{"compound": "UV2O6", "space_group": "P-31m, #162", "system": "(11-20) surface plane, film 9.9 angstroms in thickness", "method": "DFT-r2SCAN", "magnetic moment per atom [μB per atom]": 0.4}
{"compound": "In3GaAs2Sb2", "space_group": "C2/m", "method": "PET-MAD-S 1.6 (machine-learned potential)", "lowest zone-centre optic mode frequency (negative when imaginary) [1/cm]": -49.75}
{"compound": "ordered Cd0.5Zn0.5O", "space_group": "Cm, #8", "system": "Ga-on-Cd substitution (Ga_Cd) (site 4 of 4), 1 in every 8 substituted", "method": "DFT-HSE06", "substitution energy [eV]": -1.7}
{"compound": "Hf5TaC6", "space_group": "C2/m, #12", "system": "(0 1 0) surface plane, film 9.7 angstroms in thickness", "method": "HSEsol", "calculated bandgap [eV]": 0.0}